When Al$_{2}$CuTi$_{3}$N (No. 227) is calculated with r2SCAN meta-GGA, the mean Bader effective charge Q$_{B}$ of Ti is 1.26 e, the mean Bader effective charge Q$_{B}$ of Cu is -2.78 e, the mean Bader effective charge Q$_{B}$ of Al is 0.46 e and the mean Bader effective charge Q$_{B}$ of N is -1.92 e.
We ran r2SCAN meta-GGA on CuTa$_{4}$Si (No. 97) and found that its mean Bader effective charge Q$_{B}$ of Ta is 0.66 e, its mean Bader effective charge Q$_{B}$ of Cu is -1.24 e and its mean Bader effective charge Q$_{B}$ of Si is -1.39 e.